Simulation summary

DFT-HSE06 predicts that interstitial Si in 3C-SiC (space group F-43m) (in its lowest form at each charge) (remark: the spin is unsure; not checked against measurements) has a thermodynamic transition level ε(+3/+2) relative to the valence band maximum at a hydrostatic volumetric strain of -1.5% of 1.830 eV, a thermodynamic transition level ε(+3/+2) relative to the valence band maximum at a hydrostatic volumetric strain of +1.5% of 1.853 eV, an Ev-referenced +3/+2 charge-state transition energy at -2% biaxial strain in the (001) plane, most favourable orientation of 1.678 eV, an Ev-referenced +3/+2 charge-state transition energy at +2% biaxial strain in the (001) plane, most favourable orientation of 1.767 eV, a (+3/+2) charge transition level above the VBM at -1% strain under uniaxial stress along [110], most favorable defect orientation of 1.763 eV and a (+3/+2) charge transition level above the VBM at +1% strain under uniaxial stress along [110], most favorable defect orientation of 1.790 eV.
DFT-HSE06 gives the complex formed by H in an interstitial position and O in an interstitial position in Si (silicon) (energetically preferred configuration in each charge state) a thermodynamic transition level ε(+1/-1) relative to the valence band maximum at a hydrostatic volumetric strain of -1.5% of 0.675 eV, a thermodynamic transition level ε(+1/-1) relative to the valence band maximum at a hydrostatic volumetric strain of +1.5% of 0.722 eV, an Ev-referenced +1/-1 charge-state transition energy at -2% biaxial strain in the (001) plane, most favourable orientation of 0.570 eV, an Ev-referenced +1/-1 charge-state transition energy at +2% biaxial strain in the (001) plane, most favourable orientation of 0.575 eV, a (+1/-1) charge transition level above the VBM at -1% strain under uniaxial stress along [110], most favorable defect orientation of 0.621 eV and a (+1/-1) charge transition level above the VBM at +1% strain under uniaxial stress along [110], most favorable defect orientation of 0.673 eV.
DFT-HSE06 gives a substitutional Mg dopant in cubic diamond (carbon) (energetically preferred configuration in each charge state) a thermodynamic transition level ε(-1/-2) relative to the valence band maximum at a hydrostatic volumetric strain of -1.5% of 2.972 eV, a thermodynamic transition level ε(-1/-2) relative to the valence band maximum at a hydrostatic volumetric strain of +1.5% of 2.941 eV, an Ev-referenced -1/-2 charge-state transition energy at -2% biaxial strain in the (001) plane, most favourable orientation of 2.893 eV, an Ev-referenced -1/-2 charge-state transition energy at +2% biaxial strain in the (001) plane, most favourable orientation of 2.703 eV, a (-1/-2) charge transition level above the VBM at -1% strain under uniaxial stress along [110], most favorable defect orientation of 2.955 eV and a (-1/-2) charge transition level above the VBM at +1% strain under uniaxial stress along [110], most favorable defect orientation of 2.913 eV.
DFT-HSE06 gives Ni in an interstitial position in GaN (gallium nitride) (energetically preferred configuration in each charge state) (remark: not checked against measurements) a thermodynamic transition level ε(+2/+1) relative to the valence band maximum at a hydrostatic volumetric strain of -1.5% of 1.287 eV, a thermodynamic transition level ε(+2/+1) relative to the valence band maximum at a hydrostatic volumetric strain of +1.5% of 1.239 eV, a Fermi level above EV at which the stable charge state changes between +2 and +1, with -2% biaxial strain in the (001) plane of 1.149 eV, a Fermi level above EV at which the stable charge state changes between +2 and +1, with +2% biaxial strain in the (001) plane of 1.226 eV, a (+2/+1) charge transition level above the VBM at -1% strain under uniaxial stress along [100], most favorable defect orientation of 1.189 eV and a (+2/+1) charge transition level above the VBM at +1% strain under uniaxial stress along [100], most favorable defect orientation of 1.217 eV.
DFT-HSE06 gives the complex formed by N-site C and Al-site Li in AlN (aluminum nitride) (energetically preferred configuration in each charge state) (remark: the pair may not be bound; not checked against measurements) a thermodynamic transition level ε(-2/-3) relative to the valence band maximum at a hydrostatic volumetric strain of -1.5% of 4.097 eV, a thermodynamic transition level ε(-2/-3) relative to the valence band maximum at a hydrostatic volumetric strain of +1.5% of 4.013 eV, a Fermi level above EV at which the stable charge state changes between -2 and -3, with -2% biaxial strain in the (001) plane of 4.369 eV, a Fermi level above EV at which the stable charge state changes between -2 and -3, with +2% biaxial strain in the (001) plane of 3.716 eV, a (-2/-3) charge transition level above the VBM at -1% strain under uniaxial stress along [100] of 4.118 eV and a (-2/-3) charge transition level above the VBM at +1% strain under uniaxial stress along [100] of 3.995 eV.
DFT-HSE06 predicts that interstitial Si in beta-silicon nitride (energetically preferred configuration in each charge state) (remark: the supercell may bias an open shell's anisotropy; not checked against measurements) has a thermodynamic transition level ε(+2/+1) relative to the valence band maximum at a hydrostatic volumetric strain of -1.5% of 2.196 eV, a thermodynamic transition level ε(+2/+1) relative to the valence band maximum at a hydrostatic volumetric strain of +1.5% of 2.192 eV, a Fermi level above EV at which the stable charge state changes between +2 and +1, with -2% biaxial strain in the (001) plane of 2.197 eV, a Fermi level above EV at which the stable charge state changes between +2 and +1, with +2% biaxial strain in the (001) plane of 2.213 eV, a (+2/+1) charge transition level above the VBM at -1% strain under uniaxial stress along [100], most favorable defect orientation of 2.196 eV and a (+2/+1) charge transition level above the VBM at +1% strain under uniaxial stress along [100], most favorable defect orientation of 2.208 eV.
DFT-HSE06 predicts that N on O's site in Cu2O (space group Pn-3m) (in its lowest form at each charge) (remark: the supercell may bias an open shell's anisotropy; not checked against measurements) has a thermodynamic transition level ε(+1/0) relative to the valence band maximum at a hydrostatic volumetric strain of -1.5% of 0.050 eV, a thermodynamic transition level ε(+1/0) relative to the valence band maximum at a hydrostatic volumetric strain of +1.5% of 0.053 eV, an Ev-referenced +1/0 charge-state transition energy at -2% biaxial strain in the (001) plane, most favourable orientation of 0.041 eV, a (+1/0) charge transition level above the VBM at -1% strain under uniaxial stress along [110], most favorable defect orientation of 0.030 eV and a (+1/0) charge transition level above the VBM at +1% strain under uniaxial stress along [110], most favorable defect orientation of 0.035 eV.
DFT-HSE06 gives the complex formed by O-site F and O-site N in α-alumina (space group R-3c) (energetically preferred configuration in each charge state) (remark: the pair may not be bound; the supercell may bias an open shell's anisotropy; its two charges lie on unlike sites or axes; not checked against measurements) a thermodynamic transition level ε(+2/+1) relative to the valence band maximum at a hydrostatic volumetric strain of -1.5% of 0.904 eV, a thermodynamic transition level ε(+2/+1) relative to the valence band maximum at a hydrostatic volumetric strain of +1.5% of 1.011 eV, a Fermi level above EV at which the stable charge state changes between +2 and +1, with -2% biaxial strain in the (001) plane of 0.709 eV, a Fermi level above EV at which the stable charge state changes between +2 and +1, with +2% biaxial strain in the (001) plane of 0.997 eV, a (+2/+1) charge transition level above the VBM at -1% strain under uniaxial stress along [100], most favorable defect orientation of 0.904 eV and a (+2/+1) charge transition level above the VBM at +1% strain under uniaxial stress along [100], most favorable defect orientation of 0.925 eV.